We ran r²SCAN on interstitial H near the interface of SiO2 on 4H-SiC(11-20) (6.8 Å into the 4H-SiC from interface 1, bonded to 1 C + 1 Si at charge +1, bonded to 4 Si at charge -1) (remark: one site in one model; shallow levels aren't counted; its depth differs with its charge) and found that its stable charge with the Fermi level at the VBM of 4H-SiC is 1 e and its stable charge with the Fermi level at the CBM of 4H-SiC is -1 e.